First-principles data

crystal	space group	theory	remark	result
Ta2V3CN4	P3m1	DFT-r2SCAN	-	density of states within about 0.2 eV of the Fermi level 0.350 states/eV per atom
CoCu2Al	Cmmm	SevenNet-l3i5 (machine-learned potential)	-	lowest optical phonon at the zone centre (negative if imaginary) 119.5 cm⁻¹
WMo<sub>3</sub>Te<sub>8</sub>	No. 44	rev-vdW-DF2	doubtful	mean electron mass 0.48 m_e
Gd<sub>2</sub>Ir<sub>15</sub>Au<sub>2</sub>	No. 166	PBE+U	-	net moment 0.7 μB/atom